Computed values

Q: What does HSE06-D3(BJ)//r2SCAN+rVV10 give for tetrakis(dimethylamido)hafnium adsorbed on a full inhibitor layer of (dimethylamino)dimethyl(3,3,3-trifluoropropyl)silane (bound by SiMe2(C2H4CF3)(NMe2) + H* → SiC5H10F3* + C2H7N; 1.7 per nm²) on a-HfO2 slab with 6.7 surface OH per nm² (A = 1.19 nm² per cell) (remark: not checked against measurements; one patch of a glass that a learned potential made)?
A: The molecular adsorption energy, E(surface + molecule) − E(surface) − E(molecule) is -0.85 eV.

Q: What does transition-state theory on rev-vdW-DF2//r2SCAN+rVV10 give for MoCl5 adsorbed on a full inhibitor layer of acetone (bound by acetone → C3H5O* + ½ H2; 3.4 per nm²), less one molecule per cell, on bare TiN(100) surface (A = 1.78 nm² per cell) (remark: not checked against measurements; with estimated vibrations)?
A: The Arrhenius activation energy of molecular desorption at 400 °C is 3.36 eV, the log10 of the rate constant for non-dissociative desorption in s⁻¹ at 250 °C is -13.1, the log10 of the rate constant for non-dissociative desorption in s⁻¹ at 400 °C is -5.9 and the log10 of the rate constant for non-dissociative desorption in s⁻¹ at 550 °C is -1.3.

Task: estimate the transition-state theory on r2SCAN+rVV10 result for the reaction HfCp(NMe2)3 → C11H22HfN3* + H* (by C-H scission, on the surface's metal atoms; HfCp(NMe2)3 = (cyclopentadienyl)tris(dimethylamido)hafnium) on W(110), with half a layer of O in threefold hollows (2×1) (1.13 nm² cell, gas at 10 Pa) (remark: this method missed its lab check on sticking probabilities; assumes that the H is carried off; crowded by its periodic images).
Answer: log10 of the site-normalised net rate (s⁻¹) at 150 °C, parallel reactions not considered 2.8, log10 of the site-normalised net rate (s⁻¹) at 250 °C, parallel reactions not considered 2.4 and log10 of the site-normalised net rate (s⁻¹) at 350 °C, parallel reactions not considered 0.8

Q: What does transition-state theory on ωB97M-V//r2SCAN+rVV10 give for the reaction Co(CO)3(NO) → Co(CO)2(NO)* + CO at a full inhibitor layer of (dimethylamino)trimethylsilane (bound by SiMe3(NMe2) + H* → SiC3H9* + C2H7N; 2.8 per nm²), less one molecule per cell, on amorphous SiO2 with 4.1 OH per nm² (1.45 nm² cell, gas at 10 Pa) (remark: not checked against measurements; from a constrained structure, not a true saddle; its electronic state is in doubt; one patch of a glass that a learned potential made; the slab has a lower form; with estimated vibrations)?
A: The log10 of the site-normalised net rate (s⁻¹) at 150 °C, parallel reactions not considered is -6.5, the log10 of the site-normalised net rate (s⁻¹) at 250 °C, parallel reactions not considered is -5.1 and the log10 of the site-normalised net rate (s⁻¹) at 350 °C, parallel reactions not considered is -4.1.